First-principles data

crystal; symmetry; system; theory; remark; result
abstraction reaction BBr3 + GeH3 → BBr2 + GeH3Br in the gas phase; -; -; transition-state theory with Eckart tunneling on PW6B95-D3(BJ)//ωB97X-D3(BJ); -; "log10 k at 100 °C (high-pressure limit, k in cm³ molecule⁻¹ s⁻¹) -21.8; log10 k at 200 °C (high-pressure limit, k in cm³ molecule⁻¹ s⁻¹) -20.1; log10 k at 300 °C (high-pressure limit, k in cm³ molecule⁻¹ s⁻¹) -18.9; log10 k at 400 °C (high-pressure limit, k in cm³ molecule⁻¹ s⁻¹) -18.1"
Sn at an W site in a-W64B20N16; -; sample mean, one value per site; PBEsol on r2SCAN geometries; "not checked against measurements; a learned potential made the glass"; substitution energy relative to bulk Sn and bulk W 2.36 eV
cubic intermetallic AuAl2; Fm-3m; sulfur hopping between interstitial positions, host Au pushed off its site and replaced by S in the relaxed initial state; r2SCAN + harmonic transition-state theory; "not checked against measurements; the lowest interstitial has a host atom off its site, which may take a high barrier to reach; in the undisturbed crystal it would dissolve less, bind to vacancies more strongly and perhaps move faster; most of the impurity would be trapped at vacancies, so a measured diffusivity would be lower"; "common logarithm of the diffusion constant in m² s⁻¹ at 100 °C -16.9; common logarithm of the diffusion constant in m² s⁻¹ at 400 °C -12.0; common logarithm of the diffusion constant in m² s⁻¹ at 800 °C -9.7; activation energy for diffusion from the Arrhenius slope at 400 °C 0.82 eV; log10 of the diffusion pre-exponential factor D_0 (m²/s) at 400 °C -5.8"
reaction 9 Cu(P(CH3)3)(acac)(g) + 9 [Al(CH3)2Cl]2(g) → Cu9Al4(s) + 9 Al(acac)Cl2(g) + 5 Al(CH3)3(g) + 9 P(CH3)3(g) + 21 CH3(g); -; acac: acetylacetonate; RPBE//rev-vdW-DF2; this method missed its lab check, putting depositions too far uphill; "ZPE-uncorrected reaction energy (electronic energies only) 24.16 eV; Gibbs free energy of reaction at 200 °C and 1 bar partial pressure of each gas 4.35 eV; Gibbs free energy of reaction at 300 °C and 1 bar partial pressure of each gas 0.80 eV; Gibbs free energy of reaction at 400 °C and 1 bar partial pressure of each gas -2.70 eV"
heavily Mg-doped GaAlAs2 (P-4m2) with 3.12% substitution on the Al sublattice (3.4×10²⁰ cm⁻³); -; atomically ordered alloy, neutral dopants on a regular lattice, r2SCAN cell of the dopant-free crystal; DFT (r2SCAN); not checked against measurements; change in the hole Fermi energy due to spin-orbit coupling (measured down from the valence band edge, rigid-band undoped host, same hole count) 0.074 eV
orthorhombic nickel silicide Ni2Si; Pnma; free-standing (010) slab, 0.74 nm thick,, 4-monolayer film, J ∥ [001], 300 K; PBEsol on rescaled r2SCAN geometries; not checked against measurements; "width-normalised Sharvin conductance G_Sh/W 6.75 G₀/nm; area-normalized ballistic conductance 0.708 ×10¹⁵ S/m²; ballistic conductance per unit area normalised by its bulk value 1.16; ratio of electrical conductivity to that of the bulk for a common constant relaxation time 0.757"
the gas-phase protolysis SiBr3OH + H2O → SiBr2(OH)2 + HBr; -; -; ωB97X-D3(BJ); -; "singlet TS entropy relative to isolated reactants (T = 298 K, p = 1 bar) -166.0 J/(mol K); zero-point vibrational energy contribution to the enthalpy of activation from separated reactants along the singlet path 8.5 kJ mol⁻¹"
gas-phase ligand exchange Cu(P(CH3)3)Cp + AlCl3 → Cu(P(CH3)3)Cl + AlCpCl2; -; -; ωB97X-D3(BJ); -; "ΔS of reaction at 1 bar and 298 K 7.3 J/(mol K); zero-point energy correction to the reaction enthalpy 3.7 kJ mol⁻¹"
N in a subsurface interstitial site of stepped Ir(211); -; most favorable subsurface site in the 2.15–4.3 Å depth range for the most weakly adsorbed atom at a coverage of 5.5 N atoms per nm² (4 per supercell), the rest left on the surface; r2SCAN+rVV10 on rescaled rev-vdW-DF2 geometries; "the same calculation in rev-vdW-DF2 missed its lab check on pure metals; reference state: metastable, as a structure with two adatoms bonded lies lower"; relative energy vs. surface N 2.60 eV
cubic vanadium nitride VN; Fm-3m; shear plane (111), shear direction [11-2], remaining stresses zero; DFT (r2SCAN); "not checked against measurements; in r2SCAN the structure is unstable, or nearly so, even before it's strained; another distortion may set in much earlier; earlier instabilities weren't tested"; γ_eng at τ_peak 49 %
SiH3-SiH3 + F⁻ in water, Si-Si bond cleavage (cluster model of silicon); -; with 1 more explicit water and 1 M etchant, adduct-forming associative path; LC-ωPBE-D3(BJ)/SMD//B3LYP-D4; "this method missed its lab check; no saddle was found, so a constrained structure stands in for it; with so few waters the separated reactants lie too high, so the etchant seems too reactive"; Gibbs free energy of TS3 (Si-O bond formation) relative to the separated reactants at 25 °C 72.3 kJ mol⁻¹
amorphous In-Ga-Zn-O (In:Ga:Zn = 3:1:1); -; "Zn atom (bonded to 4 O; 3.27 Å from the defect) at interstitial H (charge -1; as a hydroxyl; nearest metals Ga at 2.4 Å, Ga at 2.4 Å, In at 3.0 Å, In at 3.0 Å and Zn at 3.3 Å)"; DFT (r2SCAN); "such values missed their lab check; a learned potential made the glass; metals trap two of the electrons, and in HSE06 such forms are almost never as stable as charge +1; includes a lasting rearrangement of the glass"; "⁶⁷Zn quadrupolar coupling constant C_Q -7.9 MHz; EFG asymmetry parameter η 0.63"
O-substituted NbN(100) (1.3 N per nm² replaced, starting from the bare surface); -; surface unit cell of 0.78 nm²; r2SCAN+rVV10; a rebuilt layer, which a real surface needn't reach; "E_vac − E_F 3.90 eV; change in work function from the unmodified surface 0.72 eV"
CH3CH(CH3)NCHCH adsorbed on Ni/Si-terminated NiSi(010) (axes b < a < c); -; -; r2SCAN+rVV10//rev-vdW-DF2; the same calculation in rev-vdW-DF2 missed its lab check; ΔE_f (vs. CH4(g), NH3(g), H2(g)) 3.46 eV
gas-phase ligand exchange between Ti(CH3CH(CH3)O)4 and SiH2Cl2 giving Ti(CH3CH(CH3)O)3Cl and SiH2ClOCH(CH3)2; -; -; transition-state theory with Eckart tunneling on PW6B95-D3(BJ)//ωB97X-D3(BJ); "not checked against measurements; overstated, as the saddle lies below the reactants"; "log10 k at 100 °C (high-pressure limit, k in cm³ molecule⁻¹ s⁻¹) -16.7; log10 k at 200 °C (high-pressure limit, k in cm³ molecule⁻¹ s⁻¹) -16.6; log10 k at 300 °C (high-pressure limit, k in cm³ molecule⁻¹ s⁻¹) -16.5; log10 k at 400 °C (high-pressure limit, k in cm³ molecule⁻¹ s⁻¹) -16.4"
gaseous InH2Ph; -; name: dihydrido(phenyl)indium; G0W0@ωB97X-D3(BJ)//ωB97X-D3(BJ); not checked against measurements; "vertical ionization energy from occupied level 2 (counted from the HOMO, degenerate levels as one) 9.7 eV; vertical ionization energy from occupied level 3 (counted from the HOMO, degenerate levels as one) 10.5 eV; vertical ionization energy from occupied level 4 (counted from the HOMO, degenerate levels as one) 12.1 eV; vertical ionization energy from occupied level 5 (counted from the HOMO, degenerate levels as one) 12.5 eV; vertical ionization energy from occupied level 6 (counted from the HOMO, degenerate levels as one) 13.0 eV; vertical ionization energy from occupied level 7 (counted from the HOMO, degenerate levels as one) 14.3 eV"
GeTe; R3m; polar rhombohedral structure, in tension along [10-1-1], other stresses relaxed; RPBE; -; true stress in tension at 10% strain 0.81 GPa
adsorbate-free Ru(0001); -; band of the antisymmetric Ti-Cl stretch of Cl bonded to Ru and Ti (one mode per cell) at the reacting site after the step TiCl3* → TiCl2* + Cl* (earlier: TiCl4 dissociates at its bond to Cl), 1.0 nm² supercell; r2SCAN+rVV10; "such values missed their lab check in r2SCAN+rVV10; the product may have lower forms"; harmonic frequency 384 cm-1
amorphous Ga-Zn oxide (Ga:Zn = 1:1); -; "O atom (bonded to 2 Ga and 1 Zn; 3.42 Å from the defect) at an O vacancy (charge +2; the missing O was bonded to 2 Ga and 1 Zn; nearest metals Ga at 2.7 Å, Ga at 3.2 Å, Ga at 3.3 Å, Zn at 3.4 Å and Ga at 3.5 Å)"; DFT (r2SCAN); "not checked against measurements; a learned potential made the glass; includes a lasting rearrangement of the glass; without the cell's charged background, about 0.2 eV higher per unit of positive charge; with the core hole its sign may differ"; "initial-state chemical shift of the O 1s binding energy from its mean in the defect-free film 0.14 eV; initial-state O 1s core-level shift (CLS) from the same atom's binding energy in the pristine structure -0.22 eV"
alpha-BeO; -; (H_i + Vac_O) complex, in the q = -3 charge state; DFT (r2SCAN); such values missed their lab check; defect-induced change in the 1s binding energy of one oxygen atom 4.0 Å from the center of the defect (initial-state model, relative to the perfect crystal) -2.86 eV
wurtzite GaN; P63mc; Ca on Ga's site next to Fe on Ga's site, charge +1, spin 5/2, about Cs symmetry, nucleus: Fe with 4 N at 1.83 to 1.94 Å, part of the defect and with the most spin; hybrid DFT (HSE06); the ground state is unsure; "net spin within the atom's Voronoi cell 3.674 electrons; integrated s spin density inside the atomic PAW sphere 0.019 electrons; integrated p spin density inside the atomic PAW sphere 0.075 electrons; N_d↑ − N_d↓ in the atom's PAW sphere 3.502 electrons"
surface reaction AlI3* → AlI2* + I* over NiAl(110) (Al/Ni termination) at an acac coverage of 2.4 per nm²; -; 1.64 nm² cell, acac: acetylacetonate; harmonic transition-state theory on optB88-vdW//rev-vdW-DF2; "the same calculation in rev-vdW-DF2 missed its lab check on clean surfaces' barriers; it may split as it lands; the saddle has no imaginary mode on a rigid slab; DFT didn't follow the whole path; may be too fast, as any rise to the separated fragments isn't counted"; "log10 of the forward rate constant in s⁻¹ at 200 °C 11.6; log10 of the forward rate constant in s⁻¹ at 300 °C 11.7; log10 of the forward rate constant in s⁻¹ at 400 °C 11.8"
the aqueous cleavage of the Si-C bond of SiF3-C≡CH (a cluster model of a low-k film, as made or after a plasma) by acid hydrolysis with H3O⁺; -; 3 further explicit waters, etchant at 1 mol/L, associative path; LC-ωPBE-D3(BJ)/SMD//B3LYP-D4; "this method missed its lab check; probably too high, as the hydronium must stay beside the bond"; "Gibbs free energy of activation ΔG‡ at 25 °C for the greatest climb from the reactants or any previously reached minimum 127.2 kJ mol⁻¹; log10(k_Eyring/s⁻¹) per bond at 25 °C with 1 mol/L etchant -9.5"
amorphous In-Ga-Zn oxide (In:Ga:Zn = 3:2:1); -; "O atom (bonded to 2 In and 1 Ga; 2.91 Å from the defect) at interstitial H (charge -1; as H on metal; nearest metals Ga at 1.6 Å, In at 2.3 Å, Zn at 2.7 Å, In at 2.8 Å and In at 3.3 Å)"; HSE06 on r2SCAN geometries; "such values missed their lab check; a learned potential made the glass; usually not the lowest form at this charge; the sign means little, as η is near 1"; C_Q(¹⁷O) 4.87 MHz